| crystal | symmetry | system | method | remark | γ_surf [J/m2] |
|---|---|---|---|---|---|
| HfO2 | Pmn21 | (010) surface, 10.2 Å film | r2SCAN meta-GGA | - | 1.03 |
| MgScNi | P-62m, #189 | (10-10) facet, 18.2 Å film | HSE06 hybrid DFT | doubtful: it includes the strain energy of another functional's geometry | 1.18 |
| Sr3Au4Al2 | C2/m, #12 | (010) facet, 6.9 Å film | HSE06 hybrid DFT | doubtful: it includes the strain energy of another functional's geometry | 0.83 |
| L12 TaCo3 | Pm-3m | (311) surface, 4.3 Å film | EAM (force field) | - | 2.22 |
| LaZn2GaGe | Imm2, #44 | (010) facet, 8.6 Å film | DFT (PBEsol) | - | 1.03 |
| Ta2WMo2 | Fmm2, #42 | (010) facet, 9.1 Å film | MS0 | doubtful: it includes the strain energy of another functional's geometry | 2.93 |
| Rb4SeTe | R-3m | (11-20) surface, 5.8 Å film | TM | doubtful: it includes the strain energy of another functional's geometry | 0.21 |
| Ta5Ru | P4/mmm, #123 | (110) facet, 4.5 Å film | HSE06 hybrid DFT | doubtful: it includes the strain energy of another functional's geometry | 2.82 |
| Ag2Te3 | Immm, #71 | (001) facet, 14.9 Å film | PET-MAD-S 1.6 (machine-learned potential) | - | 0.19 |
| In2Ge | Fm-3m | (110) surface, 4.8 Å film | PET-OMAD-S (machine-learned potential) | - | 0.49 |
| W2IrPt | P4/mmm, #123 | (110) facet, 7.7 Å film | r2SCAN meta-GGA | - | 3.23 |
| Cu8As | I4/mmm | (110) surface, 10.8 Å film | DFT (PBEsol) | - | 1.88 |
| ScTlGeCl6 | P312 | (11-20) surface, 13.4 Å film | DFT (PBEsol) | - | 0.16 |
| AuAg2In | I4/mmm, #139 | (100) facet, 8.2 Å film | r2SCAN+SOC | doubtful: it includes the strain energy of another functional's geometry | 0.98 |
| Ru4RhPt3 | P4mm, #99 | (110) facet, 3.8 Å film | PET-OMAD-S (machine-learned potential) | - | 2.59 |
| Lu2S2Te | Immm | (010) surface, 13.1 Å film | r2SCAN meta-GGA | - | 0.47 |
| MgLaPt | P4/nmm | (100) surface, 6.3 Å film | r2SCAN meta-GGA | - | 1.05 |
| LaCo2Ga5 | Immm, #71 | (100) facet, 4.0 Å film | r2SCAN meta-GGA | - | 1.34 |
| Ca3Ag2 | P4/mbm | (100) surface, 12.0 Å film | DFT (PBEsol) | - | 0.72 |
| Y3Sb2S | P-3m1, #164 | (10-10) facet, 7.2 Å film | HSE03 | doubtful: it includes the strain energy of another functional's geometry | 1.31 |
| Al3P2Sb | Imm2, #44 | (010) facet, 12.1 Å film | PET-OMat-S (machine-learned potential) | - | 0.88 |
| BeCu2Br4 | I-42m, #121 | (100) facet, 5.6 Å film | DFT-LDA | doubtful: it includes the strain energy of another functional's geometry | 0.20 |
| Ca3PdCu | P21/m | (010) surface, 4.2 Å film | r2SCAN meta-GGA | - | 0.65 |
| In3AsS3 | Cm | (010) surface, 8.1 Å film | PET-OMat-S (machine-learned potential) | - | 0.30 |